formula & system & theory & remark & Zn 2p binding energy relative to the average for zinc in the defect-free film [eV] \\
\hline
a-InGaZnO (In:Ga:Zn = 5:1:6) & Zn atom (neighbours O at 1.97, 2.00, 2.09 and 2.19 Å; H at 1.82 Å; nearest metal In at 3.02 Å; 1.82 Å from the defect) at an O vacancy holding two H (charge 0; as two H on metals; the missing O was bonded to 1 In and 3 Zn; nearest metals Zn at 1.9 Å, Zn at 1.9 Å, In at 2.1 Å, Zn at 2.2 Å and In at 3.6 Å) & r²SCAN ΔSCF & not checked against measurements; a learned potential made the glass & -0.14 \\
amorphous InGaZnO$_{4}$ & Zn atom (neighbours O at 1.90, 1.97 and 2.03 Å; H at 1.71 Å; nearest metal Ga at 2.93 Å; 1.71 Å from the defect) at an O vacancy holding two H (charge 0; as two H on metals; the missing O was bonded to 2 In, 1 Ga and 1 Zn; nearest metals In at 2.1 Å, Zn at 2.2 Å, Ga at 2.3 Å, In at 2.6 Å and Zn at 3.0 Å) & LAK ΔSCF on r²SCAN geometries & not checked against measurements; a learned potential made the glass & 0.20 \\